Formula & Case & Method & Remark & Segregation energy at the most stable site, relative to a substitutional site in bulk Au (negative = favorable segregation) [eV] \\
\hline
Cl at the Σ5 (210)[001] symmetric tilt grain boundary in fcc Au & one solute atom per 0.76 nm² & r2SCAN & this method missed its lab check & -0.80 \\